Computed values

With DFT (r2SCAN), we obtain for In3Ag5O4 (C2/m) (remark: doubtful: it relaxed to a cell whose proportions differ from the given one's by over 8%) an E_f of -0.39 eV per atom.

With PET-MAD-S 1.6+D3(BJ) (machine-learned potential), we obtain for Y3In5N8 (#35) an E_f of -0.80 eV per atom.

With DFT-PBE, we obtain for Y3Fe3Co10C2 (P6/mmm) an E_f of -0.14 eV per atom.

Calculations on GeSc2Se2Te2 (#160) with DFT (LDA) yield an E_f of -1.10 eV per atom.